When triclinic Al5Ti3O13 (space group P-1) is calculated with BEEF-vdW, the formation energy is -2.95 eV atom⁻¹. We ran DFT-r2SCAN on Ca2HfZrN4 (space group P2/m) and found that its magnetic moment is 0.00 μ_B/atom. We ran DFT-r2SCAN on Sc4Nb4PbC6 (space group P2/m) and found that its formation energy is -0.69 eV atom⁻¹. When the (0001) surface of trigonal KSiIO6 (space group P312) is calculated with r²SCAN+rVV10, the IP is 5.26 eV. We ran r²SCAN+rVV10 on Tl2In2SiS6 (space group I4/mcm) and found that its V/N is 25.9 Å3/atom. We ran DFT-r2SCAN on the (001) surface of Sc2Zr5GeS14 (space group P-1) and found that its surface energy σ is 0.07 J/m^2. We ran DFT-r2SCAN on the (001) surface of W4Mo (space group I4/mmm) and found that its surface energy σ is 3.63 J/m^2. When palmierite-type Ba3Nb2O8 (space group R-3m) is calculated with DFT-r2SCAN, the calculated minimum direct energy gap is 5.40 eV. We ran DFT-r2SCAN on cubic Os3Ge4As3 (space group Im-3m) and found that its density is 10.91 g/cm3, its energy relative to competing phases is 65 meV atom⁻¹ and its energy of cohesion is 4.94 eV atom⁻¹. We ran DFT-r2SCAN on monoclinic Hf5ZrS8 (space group Cm) and found that its V/N is 19.4 Å3/atom. We ran r²SCAN+U on monoclinic Rb2SrPbF6 (space group P2_1/c) and found that its calculated energy band gap is 5.48 eV. We ran r²SCAN+U on the (112) surface of scheelite-type YVO4 and found that its surface energy σ is 1.03 J/m^2. When rhombohedral Ba12Zr9Mo2O36 (space group R-3m) is calculated with DFT-r2SCAN, the V/N is 14.7 Å3/atom. When hexagonal Fe3SnGe2 (space group P6/mmm) is calculated with DFT-PBEsol, the magnetic moment is 0.00 μ_B/atom. We ran r²SCAN+rVV10 on a neutral I vacancy in Cs8PdI6 (space group I4/mmm) (I-rich) and found that its formation energy is 3.47 eV. We ran DFT-PBEsol on the (012) surface of orthorhombic La2Au (space group Pnma) and found that its work function is 2.82 eV. We ran DFT-PBEsol on the (100) surface of tetragonal Nb2N3 (space group P-4m2) and found that its work function is 3.59 eV. When triclinic Zn2Sn3Ta2O13 (space group P-1) is calculated with DFT-r2SCAN, the formation energy is -2.24 eV atom⁻¹. We ran DFT-HSE06 on monoclinic La2NiCl4 (space group P2_1/m) and found that its calculated minimum direct energy gap is 0.63 eV and its calculated band gap with SOC is 0.59 eV. We ran r²SCAN+rVV10 on CdGaAlSe4 (space group I-4) and found that its density is 4.89 g/cm3, its energy relative to competing phases is 1 meV atom⁻¹ and its energy of cohesion is 3.55 eV atom⁻¹. When the (11-26) surface of rhombohedral InGaS3 (space group R3m) is calculated with r²SCAN+rVV10 (remark: perhaps lowered by a distortion), the surface energy σ is 0.59 J/m^2. We ran RPBE on the (010) surface of orthorhombic Ni3Sb5 (space group Cmc2_1) (slab: large) and found that its RPBE ΔE_ads(*H) is 0.24 eV, its *CO adsorption energy ΔE from RPBE is -0.61 eV and its RPBE adsorption energy of H relative to that of CO is 0.85 eV. We ran DFT-HSE06 on tetragonal Rb2MgCl4 (space group I4/mmm) and found that its calculated minimum direct energy gap is 6.38 eV, its calculated band gap with SOC is 6.15 eV, its density is 2.72 g/cm3 and its energy relative to competing phases is -3 meV atom⁻¹. We ran DFT-r2SCAN on HfTlB (space group R-3m) and found that its magnetic moment is 0.00 μ_B/atom.